Q: What does DFT-r2SCAN give for Pd3Pt (space group I4/mmm, no. 139)?
A: The universal anisotropy is 0.53.

Task: estimate the r2SCAN with spin–orbit coupling result for MoMnP (space group Pnma, no. 62).
Answer: Mo orbital moment for magnetization along the c axis -0.008 μ_B, Mn orbital moment for magnetization along the c axis 0.030 μ_B, orbital magnetic moment of molybdenum with spins along the b axis 0.000 μ_B and orbital magnetic moment of manganese with spins along the b axis 0.040 μ_B

Task: estimate the r2SCAN with spin–orbit coupling result for MnNi5 (space group Amm2, no. 38).
Answer: orbital magnetic moment of manganese with spins along the b axis 0.019 μ_B and orbital magnetic moment of manganese with spins along the a axis 0.015 μ_B

Task: estimate the r2SCAN+rVV10 result for InIrCl6 (space group C2).
Answer: principal EFG component Vzz at the Ir site -1.03 ×10²¹ V/m² and EFG asymmetry (Ir) 0.27

Q: What does DFT-r2SCAN give for La3IrGa3Sn2 (space group P-62m, no. 189)?
A: The magnitude of the Ir quadrupole coupling constant is 41.3 MHz and the Ir NQR frequency ν_NQR (highest line) is 20.7 MHz.

Q: What does r2SCAN+rVV10 give for BaLaGa (space group P4/nmm, no. 129)?
A: The magnitude of the La quadrupole coupling constant is 58.5 MHz, the La NQR frequency ν_NQR (highest line) is 12.5 MHz and the EFG asymmetry (Ga) is 0.03.

Task: estimate the DFT-r2SCAN result for the 189Os Mössbauer spectrum of Y3OsO7 (space group C2221, no. 20).
Answer: Os quadrupole interaction eQV_zz 15.57 mm/s, principal EFG component Vzz at the Os site 21.9 ×10²¹ V/m² and EFG asymmetry (Os) 0.52

Task: estimate the DFT-r2SCAN result for Fe65Nb19B16 glass (remark: a learned potential made the glass; the density missed its lab check).
Answer: elastic modulus (E) 132.909 GPa, mean coordination by solid-angle shells 12.229 and mean bond length by solid-angle shells 2.576 Å